We ran B3LYP-D4/C-PCM with 12 explicit outer waters on [Au(C<sub>3</sub>H<sub>3</sub>N<sub>2</sub>)<sub>2</sub>]- in aqueous media (linear, singlet, ligand bound by 2 ring N; ligand, in any protonation state: pyrazole) and found that its mean bond length from Au to the ligand's ring N is 2.022 Å, its number of hydrogen bonds donated to the outer waters is 0.00 and its number of hydrogen bonds accepted from the outer waters is 3.